{"formula": "decomposition of CoH(PF₃)₄* to CoH(PF₃)₃* + PF₃* on CH₃-covered Co/Si-terminated CoSi(100) at 5.1 CH₃/nm²", "case": "1.56 nm² surface supercell", "xc": "harmonic transition-state theory on optB88-vdW//rev-vdW-DF2", "remark": "the same calculation in rev-vdW-DF2 missed its lab check on clean surfaces' barriers; only an estimate, as no saddle converged; may be too fast, as any rise to the separated fragments isn't counted", "log10 of the reaction probability per collision from the gas (300 °C, if the layer doesn't block it)": -9.6}